Simulation summary

Ca$_{4}$CuSe$_{5}$ in Immm / DFT-r2SCAN / volume: 24.5 Å³ per atom